First-principles data

| formula | symmetry | theory | remark | highest zone-center phonon frequency [cm⁻¹] |
|---|---|---|---|---|
| monoclinic Li$_6$MgBr$_6$Cl$_2$ | #8 | DFT (r2SCAN) | without LO-TO splitting | 395 |